{"compound": "Zn4ZrSb2As2", "space_group": "P4/mmm", "method": "DFT (PBEsol)", "crystallographic density Dx [g/cm³]": 6.324, "average nearest-neighbor distance [Å]": 2.649, "cell length a [Å]": 3.933, "cell parameter along the c axis [Å]": 12.66, "average Sb-site bond length (4 nearest neighbors) [Å]": 2.624}
{"compound": "chalcopyrite As2MgSi", "space_group": "I-42d, tetragonal", "method": "DFT (PBE)", "remark": "doubtful", "mean electronic dielectric constant ε∞": 10.26, "polarization-averaged long-wavelength refractive index": 3.204}
{"compound": "2H-WSe2", "space_group": "P63/mmc", "system": "-3.6% biaxial strain in the (0001) plane", "method": "GFN1-xTB (tight binding)", "E_strained − E_unstrained [meV per atom]": 33.22, "average in-plane stress (tensile positive) [GPa]": -8.414}
{"compound": "CoNi3Si8", "space_group": "Cmmm, orthorhombic", "method": "DFT (PBE)", "average volume per atom [Å^3/atom]": 13.2}